First-principles data

compound; space group; case; method; result
Rb2TeBr2Cl4; I4/m; -; r2SCAN+SOC; "valence-band spin splitting 0.00 meV; linear spin-splitting coefficient for holes 0.00 eV Å; energy separation of the spin-split conduction bands 0.00 meV; spin-splitting parameter α of the conduction band 0.00 eV Å"
Ca₅Sn₂As₆; Pbam, No. 55; 119Sn nuclear gamma resonance (NGR) spectrum; r2SCAN+rVV10; "δ(Sn) relative to CaSnO₃ or SnO₂ 1.65 mm/s; Mössbauer quadrupole splitting of tin 0.23 mm/s; electric field gradient V_zz at Sn -2.55 ×10²¹ V/m²; EFG asymmetry parameter η at the Sn site 0.74"
HfTiCAs; P6̄m2, No. 187; -; r²SCAN; "average Hf Bader charge 1.83 e; average Ti Bader charge 1.62 e; average C Bader charge -2.11 e; average As Bader charge -1.34 e"
KNa₂LiBr₄; Cmcm, No. 63; -; r2SCAN+rVV10; electron band mass 0.36 mₑ